First-principles data

crystal	system	method	pre-reaction highest occupied energy level of the slab with respect to vacuum [eV]	slab LUMO energy vs. vacuum before the reaction step [eV]	vacuum-aligned highest occupied level of the product slab, free of gaseous products [eV]	position of the slab's lowest empty electronic level after the step and loss of any gaseous product (vacuum level set to zero) [eV]
α-quartz SiO<sub>2</sub>(0001) surface with 9.7 geminal OH groups per nm²	etch step (*O)SiF3 + FNO(g) → *ONO + SiF4(g) (FNO breaking the last Si-O back bond; once the site has reacted with 1 HF), A<sub>cell</sub> = 1.44 nm²	r2SCAN+rVV10	-8.18	-1.93	-7.75	-4.30